Computed values

MACE-MPA-0 (machine-learned potential) run on Ba3CaSn2O9 (P-3m1) finished: bulk modulus = 100 GPa
PET-MAD-S 1.6 (machine-learned potential) run on TaRuCu3Pt (Cm), Cm order with 42% unlike pairs finished: bulk modulus = 219 GPa
PET-MAD-S 1.6 (machine-learned potential) run on YScGa6 (P4/mmm) finished: bulk modulus = 62 GPa
SevenNet-0 (machine-learned potential) run on MnRhNiGa (Pmmm) finished: bulk modulus = 139 GPa
HSE12s run on MgAg2MoSe4 (I-4) (remark: not the ground state) finished: bulk modulus = 48 GPa
r2SCAN run on HfNF (R-3m) finished: bulk modulus = 200 GPa
PBEsol run on Ca5PdCu4 (P4/mmm) finished: bulk modulus = 45 GPa
PBEsol run on HfMnCoPt (Pmmm) finished: bulk modulus = 193 GPa
PBEsol run on rock salt indium(II) telluride finished: bulk modulus = 50 GPa [lab value: bulk modulus = 69.7 GPa (6-coordinate)]
SevenNet-0 (machine-learned potential) run on Fe3Pb (P63/mmc) finished: bulk modulus = 59 GPa
SevenNet-0 (machine-learned potential) run on BaRuO4 (I41/a) (remark: not the ground state) finished: bulk modulus = 54 GPa
HSE06 run on Zr2NbRh2 (Immm) finished: bulk modulus = 173 GPa
PET-OMat-S (machine-learned potential) run on Ta3Mo4 (R3m) finished: bulk modulus = 227 GPa
MACE-MPA-0 (machine-learned potential) run on YFeGe (P4/nmm) (remark: doubtful: it relaxed to a cell whose proportions differ from the given one's by over 8%) finished: bulk modulus = 73 GPa
MACE-MPA-0 (machine-learned potential) run on VCu5 (Cmmm) finished: bulk modulus = 128 GPa
PBEsol run on Sc2Y2GaN5 (R-3m), on the lattice of Sc2In2GaN5 finished: bulk modulus = 244 GPa